Simulation summary

Within HSE06, LiTiSCl3 (P-31m) (carriers: electrons) (remark: or more) is found to have a maximum eigenvalue of the electron effective mass tensor at the HSE06 level of 50 m_0.